Simulation summary

Formula; System; Functional; Remark; IR intensity per cell with the field normal to the surface [km/mol]
Si(001)-2×1 with all other surface sites capped by H; band of the Si-H stretch of SiH2 bonded to C and Cl (2 modes per cell) at the reacting site after the step SiH2Cl2(g) → SiH2Cl* + Cl* (at the two atoms of one dimer (bare Si and bare C)), supercell cross-section 2.4 nm²; PBEsol; "not checked against measurements; the product may have lower forms"; 4.2
α-cristobalite SiO2(101) with 4.9 single silanols per nm²; "band of the skeletal bend at C bonded to three C and Hf (mixed with the skeletal bend at Hf bonded to six C and two O; skeletal bend at CH bonded to two C and Hf; the lower in wavenumber of 2 such; one mode per cell) at the reacting site after the step O-H* + Hf(MeCp)2Me(OMe) → O-Hf(MeCp)Me(OMe)* + MeCpH, 1.6 nm² cell"; r²SCAN+rVV10; "not checked against measurements; the product may have lower forms"; 0.0